Calculated properties

According to r²SCAN, NiCu3 (Pm-3m, #221) has a modulus of elasticity in shear of 58.4 GPa, a modulus of elasticity of 158 GPa, a lateral contraction ratio ν of 0.35, a calculated density of 9.30 g/cc, a hydrostatic bulk modulus of 179 GPa and a universal anisotropy index A^U of 2.1.
At the r2SCAN+U level, KAcCoO4 (P2_1/m, #11) shows a magnitude of the Co spin magnetic moment with spin-orbit coupling of 2.95 μ_B and a magnitude of the O spin magnetic moment with spin-orbit coupling of 0.37 μ_B.
At the HSE06 level, Ca(OH)Cl (P3m1) shows a calculated minimum direct band gap of 6.75 eV and a calculated band gap including spin-orbit coupling of 6.71 eV.
At the r2SCAN+rVV10 level, ThGeS4 (I41/amd) shows an effective mass of electrons in the (001) plane of 0.50 mₑ and an electron effective mass along the c axis of 0.16 mₑ.
At the r²SCAN level, LaNi2Sn2 (I4/mmm, #139) shows a reflectivity (450 nm) of 35 %, a reflectivity (550 nm) of 42 %, a reflectivity (633 nm) of 41 % and a reflectivity (650 nm) of 41 %.
According to r²SCAN, Ca2RhZn3 (P6_3/mmc, #194) has a mean atoms-in-molecules (AIM) charge on Ca of 1.30 e, a mean atoms-in-molecules (AIM) charge on Rh of -1.35 e and a mean atoms-in-molecules (AIM) charge on Zn of -0.42 e.
At the r²SCAN level, Y6AuC3 (P21/m) shows an unscreened plasma frequency of 1.63 eV, a vF,rms of 2.02 ×10⁵ m/s, a product of electrical resistivity ρ and carrier mean free path λ of 44.5 ×10⁻¹⁶ Ω m², a smallest principal plasma frequency of 1.02 eV, a max. plasma freq. of 2.32 eV and a resistivity × MFP along the best axis of 27.3 ×10⁻¹⁶ Ω m².
At the r²SCAN level, UPtAl (P-62m) shows a calculated density of 12.8 g/cc.
At the r2SCAN+rVV10 level, Rb3Ce2BiSe6 (C2/m, #12) shows a mean atoms-in-molecules (AIM) charge on Rb of 0.79 e, a mean atoms-in-molecules (AIM) charge on Ce of 1.82 e, a mean atoms-in-molecules (AIM) charge on Bi of 1.20 e and a mean atoms-in-molecules (AIM) charge on Se of -1.20 e.
At the r²SCAN level, DyNi12B6 (R-3m, #166) (remark: 4f levels left out) shows a calculated band gap Eg of 0.0 eV.
At the r2SCAN+rVV10 level, C2H6K3O8P (P-1, #2) shows a hull distance of 66 meV/atom, an E_coh per atom of 4.46 eV per atom and a calculated density of 2.14 g/cc.
According to r²SCAN, InGa2Sn (P4/mmm, #123) (remark: metallic, and in good metals electrons carry most of the heat) has a B/G ratio of 6.84, a longitudinal elastic wave velocity (vl) of 2.97 km/s, a transverse speed of sound of 1.04 km/s, a mean sound velocity vm of 1.18 km/s, a T_Debye of 124 K and a minimum lattice thermal conductivity of 0.35 W/m-K.